Calculated properties

[DFT (PBEsol)] Cr2MoVN4 in P3m1, +2.4% biaxial strain in the (0001) plane, other dimensions held (remark: without LO-TO splitting): highest phonon wavenumber at q = 0 (without LO–TO splitting) = 602 1/cm
[HSE06 hybrid DFT] tetragonal AuSn2In in I-4m2, tetragonal, cell parameters taken from AuAg2In: mean density of states in a window of roughly ±0.2 eV centred on EF = 0.268 states/eV per atom
[AK13] half-Heusler NbIrSn (remark: doubtful): average high-frequency dielectric constant = 21.88, long-wavelength index of refraction (isotropic average) = 4.677
[r2SCAN meta-GGA] trigonal CsGeO6I in P312, trigonal (remark: without LO-TO splitting): highest phonon wavenumber at q = 0 (without LO–TO splitting) = 710 1/cm
[r2SCAN+D3(BJ)-ATM] trigonal HfTi2SiC4 in P3m1, trigonal, +0.8% isotropic strain within the (0001) plane: calculated lowest direct band-gap energy E_dir = 1.157 eV
[EV93] SnBrI3 in P21 (remark: doubtful): CBM effective mass = 1.30 m_e
[HSE06 hybrid DFT] tetragonal Ti4IrAu in P4/mmm, tetragonal: lowest Γ-point phonon frequency excluding acoustic modes (imaginary reported as negative) = 74.17 1/cm
[r2SCAN+rVV10] CoPSe in Pmn21: V/N = 14.7 Å³/atom
[HISS] tetragonal RaAgSF in P4/nmm, tetragonal: bulk elastic modulus = 54 GPa
[HSE06 hybrid DFT] Fr4ZnAsP in R3m: maximum phonon frequency at Γ (simulation cell) = 378.8 1/cm, E_mix (ref. Fr4ZnP2 and Fr4ZnAs2, both R-3m) = 0.633 meV per atom
[rVV10] LaTeCl in Pmmn: V/N = 37.5 Å³/atom
[r2SCAN meta-GGA] trigonal MgCd2O3 in P3m1, trigonal: V/N = 14.9 Å³/atom